Calculated properties

added oxygen atom in amorphous WN, lowest-energy site, averaged over cells by r²SCAN (remark: a most stable site has a host atom moved to another place, and a lower one may have been missed; a learned potential made the glass) → coordination number of O 3.3